DFT (PBEsol) run on TiMoGeC3 (P3m1), +1.6% biaxial strain in the (0001) plane finished: lowest optical phonon at the zone centre (negative if imaginary) = 61.37 cm⁻¹
DFT (r2SCAN) run on CdPbAs2 (cadmium lead arsenide) (I-42d, No. 122) (remark: metallic, and in good metals electrons carry most of the heat; the lattice part leaves out scattering by electrons, so may be too high) finished: lowest optical phonon at the zone centre (negative if imaginary) = 37.68 cm⁻¹, mean lattice thermal conductivity at 300 K = 8.620 W/(m K), lattice thermal conductivity across the c axis at 300 K = 8.339 W/(m K), lattice thermal conductivity along the c axis at 300 K = 9.182 W/(m K), mean lattice thermal conductivity at 300 K with a single isotope of each element = 8.730 W/(m K)
DFT (PBEsol) run on TiAl (Fd-3m) finished: lowest optical phonon at the zone centre (negative if imaginary) = 199.2 cm⁻¹
vdW-DF3-opt1 run on Sc-Ru-Ni compound Sc2RuNi (P4/mmm, No. 123) finished: lowest optical phonon at the zone centre (negative if imaginary) = 140.9 cm⁻¹
PET-OMat-S (machine-learned potential) run on Nb-Mo compound Nb2Mo3 (R-3m, No. 166) finished: lowest optical phonon at the zone centre (negative if imaginary) = 193.8 cm⁻¹
DFT (PBEsol) run on CuIn (P63/mmc), -3% uniaxial strain along [1-100] finished: lowest optical phonon at the zone centre (negative if imaginary) = 110.7 cm⁻¹
hybrid DFT (HSE06) run on PbGe3 (lead germanide) (I-42d, No. 122) finished: lowest optical phonon at the zone centre (negative if imaginary) = 46.96 cm⁻¹
HSEsol run on Heusler Co2FeGe finished: lowest optical phonon at the zone centre (negative if imaginary) = 217.9 cm⁻¹
DFT (PBEsol) run on ordered In0.25Ga0.25Al0.5P0.5Sb0.5 (P2, No. 3) finished: lowest optical phonon at the zone centre (negative if imaginary) = 51.87 cm⁻¹
DFT (r2SCAN) run on B2NAs (P-4m2), -0.8% uniaxial strain along [001] finished: lowest optical phonon at the zone centre (negative if imaginary) = 322.6 cm⁻¹
DFT (PBEsol) run on strontium orthogermanate (Sr2GeO4) (I4/mmm, No. 139), (001) in-plane biaxial strain of +1% finished: lowest optical phonon at the zone centre (negative if imaginary) = 122.9 cm⁻¹, mean electronic relative permittivity = 4.100, long-wavelength refractive index (mean over directions) = 2.025, birefringence (extraordinary less ordinary index) = -0.009
DFT (LDA) run on B2 VFe, (001) in-plane biaxial strain of -1% finished: lowest optical phonon at the zone centre (negative if imaginary) = 193.7 cm⁻¹
DFT (r2SCAN) run on Ta-Ir compound TaIr5 (C2/m, No. 12), keeping the TaPt5 lattice finished: lowest optical phonon at the zone centre (negative if imaginary) = 82.75 cm⁻¹
MACE-MPA-0 (machine-learned potential) run on L21 SnPd2Mn finished: lowest optical phonon at the zone centre (negative if imaginary) = 105.9 cm⁻¹
SevenNet-l3i5 (machine-learned potential) run on Al2SeSTe (Cc, No. 9), keeping the Ga2SeSTe lattice finished: lowest optical phonon at the zone centre (negative if imaginary) = 39.88 cm⁻¹
DFT (r2SCAN) run on ordered Sr0.5Ca0.5BiO3 (R3, No. 146), (10-10) in-plane biaxial strain of -2.25% finished: lowest optical phonon at the zone centre (negative if imaginary) = 82.69 cm⁻¹, mean electronic relative permittivity = 4.592, long-wavelength refractive index (mean over directions) = 2.143